* Sr3Ti2SnO9 [P-3m1]: r2SCAN a 5.595 Å, c 6.863 Å